Task: estimate the DFT-HSE06 result for a film, in (11-20) orientation, of KZnP (about 8 Å thick).
Answer: electron affinity 2.09 eV

Task: estimate the DFT-PBEsol result for the (110) facet of ordered Ge0.75Si0.25 (I-42d) (15.9 Å film, hydrogen-capped).
Answer: electron affinity 3.55 eV

Q: What does DD-RSH-CAM give for substitutional iron on the zirconium site in cubic trizirconium tetranitride (1 in 12) (remark: doubtful: the moment doesn't fit the electron count, so bands are partly filled on this k-mesh)?
A: The calculated widest gap near the Fermi level is 1.065 eV, the calculated gap between filled and empty levels is 0.000 eV, the net spin moment of the cell is 4.75 μB and the largest spin moment on one atom is 4.130 μB.
Experiment gives undoped Zr3N4 (cubic (c-Zr3N4), I-43d) a band gap of 1.6 eV.

Task: estimate the DFT (LDA) result for Sc3RuGa2Al3 (P-62m) (remark: doubtful: it includes the strain energy of another functional's geometry).
Answer: formation energy -0.67 eV/atom

Q: What does DD-RSH-CAM give for a neutral gallium-on-arsenic antisite (site 3 of 3) in ordered In0.75Ga0.25P0.5As0.5 (P-4m2) (32-atom cell) (remark: doubtful: a hybrid seldom loses a moment, so this one has probably kept a false state from its start)?
A: The calculated gap between filled and empty levels is 0.000 eV, the net spin moment of the cell is 0.000 μB and the largest spin moment on one atom is 0.000 μB.

Q: What does DFT-PBEsol give for a 2D form of nickel diselenide?
A: The ionization energy is 4.95 eV.

Q: What does HISS give for a neutral vacant titanium site (next to 2 C and 3 O) in Ti8C4O3 (C2/m) (30-atom cell)?
A: The density of states within about 0.4 eV of the Fermi level is 0.299 states/eV per atom.

Q: What does DFT-PBEsol give for Ba2CPNBr2 (Cm)?
A: The transverse speed of sound in a polycrystal is 1.476 km/s and the elastic Debye temperature is 160.8 K.